crystal; symmetry; theory; result
tetragonal Mg₃Rb₄H₁₀; I4/mmm; r2SCAN with spin–orbit coupling; "spin splitting of the valence band 0.00 meV; valence-band linear Rashba/Dresselhaus spin-splitting coefficient 0.00 eV Å; spin-splitting energy ΔE (CB) 0.00 meV; CB spin-splitting coefficient α 0.00 eV Å"
tetragonal Mn₃K₄Cl₁₀; I4/mmm; r2SCAN+U+rVV10; "antiferromagnetic ordering temperature 83 K; magnetic ordering temperature in the mean-field approximation 151 K; Curie–Weiss temperature -179 K; spin-wave bandwidth 17 meV; fastest spin-wave speed 7.2 km/s"
tetragonal Zn₃Au₄Ag; P4/mmm; DFT-r2SCAN; "CIE 1976 lightness 89; CIELAB a* 3; b* coordinate in CIELAB colour space 6; CIELAB chroma C* 7"
tetragonal FeBaRb₂O₄; I4̄; r2SCAN+U; "ab-plane effective electron mass 4.0 m_0; effective mass of electrons along the crystallographic c axis 13 m_0"
orthorhombic Zn₅Ag₇La; Imm2; DFT-r2SCAN; "bare plasma frequency ω_pl 5.00 eV; Fermi-surface rms average of v_F 6.98 ×10⁵ m/s; ρλ 14.6 ×10⁻¹⁶ Ω m²; minimum plasma frequency 4.83 eV; highest plasma frequency ω_p in any direction 5.26 eV; resistivity–mean free path product along the best axis 12.9 ×10⁻¹⁶ Ω m²"
CuAgZn3; Pnma; DFT-r2SCAN; "width of the photon-energy range with hyperbolic dispersion 0.00 eV; average interband dielectric loss factor ε″ over the 800–2500 nm band 15"
tetragonal ordered Ta₂.₅Nb₀.₅Rh; P4̄m2; DFT-r2SCAN; average interband dielectric loss factor ε″ over the 800–2500 nm band 58
hexagonal AlCoSc; P6̄2m; DFT-r2SCAN; "absorptive part of the interband relative permittivity at 3 eV 14; absorptive part of the interband relative permittivity at 5 eV 6.0"
monoclinic GaZnAu₃Cu; P2₁/m; DFT-r2SCAN; "CIE 1976 lightness 88; CIELAB a* 0.00; b* coordinate in CIELAB colour space 5; CIELAB chroma C* 5"
monoclinic Zn₈Au₃; C2/m; DFT-r2SCAN; "first-neighbor distance r(Zn–Zn) 2.70 Å; NN Au–Zn separation 2.71 Å"
Na2Mn3Cl8; C2/m; r2SCAN+U; net spin moment 0.00 μB/atom
Na3I2Br; I4/mmm; DFT-r2SCAN; r2SCAN band gap without spin-orbit coupling 4.53 eV
Al2TeSe4; I4/m; r2SCAN+rVV10; "Pugh's ratio B/G 1.10; longitudinal speed of sound 3.62 km/s; shear sound velocity 2.32 km/s; average speed of sound 2.55 km/s; Θ_D 256 K; κ_ph,min 0.53 W m-1 K-1"
Ti3IrGa2; C2/c; DFT-r2SCAN; average interband dielectric loss factor ε″ over the 800–2500 nm band 40
monoclinic ScCeK₂Te₄; P2/m; r2SCAN+rVV10; electron band mass 0.82 m_0
CeRh2; Fd-3m; DFT-r2SCAN; "magnetic moment on the cerium atom 0.78 μ_B; magnetic moment on the rhodium atom -0.06 μ_B"